MS-PBEl gives a neutral missing iridium atom (14-fold site) in V₃Ir₄Al₈ in Pm3̄m, cubic (30-atom supercell, referenced to the pure elements) (remark: doubtful: it includes the strain energy of another functional's geometry) a formation enthalpy of 4.31 eV.

HSE06 predicts that the (100) surface plane of YNbSn in P4/nmm, tetragonal (t_film = 8.3 Å) (remark: doubtful: it includes the strain energy of another functional's geometry) has a surface formation energy of 1.52 J/m².